trigonal BaRuSbO6 (P312, trigonal), neutral Cu interstitial (Cu_i), 27-atom simulation cell, with respect to the elemental phases / WC (remark: doubtful: it includes the strain energy of another functional's geometry) / energy of formation -0.11 eV
double perovskite Cs2NaSbCl6 (Fm-3m, cubic), neutral vacant Cl site (VCl), 40-atom simulation cell, with respect to the elemental phases / HSE06 / energy of formation 2.66 eV
orthorhombic ordered ZnSe0.75Te0.25 (Amm2, orthorhombic), neutral vacant Zn site (VZn) (next to 3 Se and 1 Te), 32-atom simulation cell, with respect to the elemental phases / r2SCAN / energy of formation 3.08 eV
monoclinic KSnFBr2 (P21/m, monoclinic), neutral F self-interstitial (F_i), 30-atom simulation cell, with respect to the elemental phases / optB88-vdW (remark: doubtful: it includes the strain energy of another functional's geometry) / energy of formation -1.40 eV
monoclinic ScHf2Co4Si4 (C2/m, monoclinic), neutral antisite Sc on the Hf sublattice (ScHf), 33-atom simulation cell, with respect to the elemental phases / HSE06 (remark: doubtful: it includes the strain energy of another functional's geometry) / energy of formation 0.26 eV
TaWSSe3 (P-3m1), neutral Cu interstitial, 36-atom cell, from the pure elements / optB88-vdW / energy of formation 0.86 eV
hexagonal RbBrCl2 (P63/mmc, hexagonal), neutral Kr interstitial (Kr_i), 32-atom simulation cell, with respect to the elemental phases / PBEsol / energy of formation 0.15 eV
monoclinic Hf2Zr5C3N4 (Cm, monoclinic), neutral vacant Zr site (VZr) (site 3 of 5), 42-atom simulation cell, with respect to the elemental phases / PET-OMat-S (machine-learned potential) / energy of formation 3.37 eV